Calculations on YAgTe₂O₈ (I4̄, #82) with DFT-r2SCAN yield a hole mass (in the ab plane) of 3.4 m_e and a hole mass (along c) of 19 m_e. With DFT-r2SCAN, we obtain for Pd6SnB2 (C2/m) a states at the Fermi level of 0.31 per eV per atom. With r2SCAN+rVV10, we obtain for Ra₃P₂S₈ (P3̄m1, #164) a mean Bader charge (Ra) of 1.57 e, a mean Bader charge (P) of 1.69 e and a mean Bader charge (S) of -1.01 e. Calculations on K₂MgPuSe₄ (P2/m, #10) with r2SCAN+rVV10 yield a field gradient Vzz (Mg) of 0.166 ×10²¹ V/m², a field gradient's asymmetry (Mg) of 0.81, a quadrupole coupling size (Mg) of 0.798 MHz and a highest NQR line (Mg) of 0.218 MHz. Calculations on Ca₅Zn₄In (P4/mmm, #123) with DFT-r2SCAN yield a reflectance (450 nm) of 58 %, a reflectance (550 nm) of 55 %, a reflectance (633 nm) of 49 % and a reflectance (650 nm) of 50 %. With DFT-r2SCAN, we obtain for BaZnGa2Sn (Imm2) a plasma frequency of 3.84 eV, a rms Fermi velocity of 7.32 ×10⁵ m/s, a resistivity times mean free path of 26.5 ×10⁻¹⁶ Ω m², a lowest plasma frequency of 2.53 eV, a highest plasma frequency of 4.40 eV and a resistivity times mean free path along best axis of 21.2 ×10⁻¹⁶ Ω m². With r2SCAN+rVV10, we obtain for Bi₂AlS₄I (C2/m, #12) a hole density of states mass of 3.3 m_e, an effective density of valence states at 300 K of 1.5e+20 per cm³ and a distance to the next valence band of 0.07 eV. Calculations on Ca₃Pt₂Ag (Cmmm, #65) with DFT-r2SCAN yield a colour CIELAB (L*) of 85, a colour CIELAB (a*) of 1, a colour CIELAB (b*) of 12 and a colour CIELAB (C*) of 12. Calculations on TiMn2B4 (Immm) with r2SCAN with spin–orbit coupling yield a magnetic anisotropy constant of 0.63 MJ/m³, a magnetic anisotropy energy of 0.12 meV per magnetic atom, a magnetic anisotropy field of 1.7 T, a magnetic hardness parameter of 0.98, a bound on the energy product of 163 kJ/m³ and a spin magnetisation of 0.91 T. Calculations on HfZr₂Al (P4/mmm, #123) with DFT-r2SCAN yield an interband ε2 (3 eV) of 14 and an interband ε2 (5 eV) of 6.2. With r2SCAN+rVV10, we obtain for C₁₂H₈N₂O₄Zn (Fdd2, #43) a formation energy of -0.3 eV/atom. Calculations on NaZnCrF6 (P-31c) with r2SCAN+U yield an electrons per atom (filled shells, Zn 3d) of 10, a band centre from the valence band top (filled shells, Zn 3d) of -3.87 eV, an electrons per atom (filled shells, Cr 3d) of 3.9, a band centre from the valence band top (filled shells, Cr 3d) of -1.93 eV, an electrons per atom (filled shells, F 2p) of 5.7 and a band centre from the valence band top (filled shells, F 2p) of -3.62 eV. Calculations on Ti₆C₃P (P2₁/m, #11) with DFT-r2SCAN yield a volume of 12 Å³/atom. Calculations on Cs₄La₃PuTe₈ (R3̄m, #166) with r2SCAN+rVV10 yield an electrons per atom (filled shells, Cs 5p) of 6.0, a band centre from the valence band top (filled shells, Cs 5p) of -8.65 eV, an electrons per atom (filled shells, La 5d) of 1.8, an electrons per atom (filled shells, La 4f) of 0.2, a band centre from the valence band top (filled shells, La 4f) of -1.04 eV and an electrons per atom (filled shells, Pu 6d) of 2.0. Calculations on La2Cu3Sn (Fmmm) with DFT-r2SCAN yield a permittivity at 633 nm (ε1) of -4.6 and a permittivity at 633 nm (ε2) of 15. With r2SCAN shifted to the HSE06 gap with spin–orbit coupling, we obtain for hexagonal BiPO₄ (P3₁21, #152) a refractive index at long wavelengths of 1.86, an electronic permittivity of 3.46, a refractive index at 589 nm of 1.90, a birefringence at long wavelengths of 0.058, a birefringence at 589 nm of 0.062 and a Abbe number of 30.